{"formula": "Ir2Si", "sg": "P-62m, hexagonal", "xc": "PET-OMat-S (machine-learned potential)", "formation energy [eV/atom]": -0.3}
{"formula": "KTl2Br3", "sg": "Immm, orthorhombic", "xc": "DSH", "calculated band gap [eV]": 4.6}
{"formula": "Ga2Sb2TeS3Se2", "sg": "P1, triclinic", "xc": "DFT-HSE06", "lowest optical phonon at the zone centre (negative if imaginary) [cm⁻¹]": 41.19}
{"formula": "TiLiB", "sg": "Cmcm, orthorhombic", "xc": "BEEF-vdW", "remark": "doubtful: it relaxed to a cell whose proportions differ from the given one's by over 8%", "volume [Å³/atom]": 12}
{"formula": "Mg2Hg4SeS5", "sg": "Cm, monoclinic", "xc": "DFT-PBEsol", "remark": "doubtful: it relaxed to a cell whose proportions differ from the given one's by over 8%", "bulk modulus [GPa]": 57}
{"formula": "Cu3Ga", "sg": "Fm-3m, cubic", "xc": "HISS", "calculated band gap [eV]": 0.0}
{"formula": "HfTaGe", "sg": "Fmmm, orthorhombic", "xc": "DFT-HSE06", "volume [Å³/atom]": 18}
{"formula": "PbCd4Se5", "sg": "I-4, tetragonal", "xc": "DFT-r2SCAN", "remark": "doubtful", "hole mass (harmonic mean over directions) [m_e]": 1.012}